Simulation summary

| Compound | Case | Method | Remark | gas-phase electronic contribution to the activation free energy at 25 °C [kJ/mol] | Implicit-solvent correction to the activation free energy at 25 °C [kJ/mol] | Zero-point energy contribution to the Gibbs free energy of activation at 25 °C [kJ/mol] | Thermal enthalpy term in the activation free energy at 25 °C [kJ/mol] | Activation entropy term −TΔS‡ at 25 °C [kJ/mol] |
|---|---|---|---|---|---|---|---|---|
| wet-chemical scission of the organosilicate low-k model compound Si(CH3)(OH)2–OSiH3 at its Si–O bond by HF combined with H3PO4 in aqueous medium | associative reaction path, 1 M etchant as a preformed complex, 3 added explicit waters | ωB97M-V/SMD//B3LYP-D4 | this method missed its lab check | -52.5 | 51.5 | 11.7 | -4.8 | 64.8 |
| aqueous Al(OH)2(H2O)-NHAl(OH)2(H2O) + HCl reaction (Al–N cleavage, AlN cluster model) | reactants plus 3 explicit H2O, preformed etchant complex conc. 1 M, incoming group attaches to the metal first | ωB97M-V/SMD//B3LYP-D4 | this method missed its lab check; the metal has fewer neighbors than in many solids, so may react far more easily than its film; the metal may hold too few waters; ωB97M-V's barriers on metals are below measured ones; forms with a further bridge, which can be much lower, were left out | 32.0 | 37.5 | -13.1 | 1.8 | -4.2 |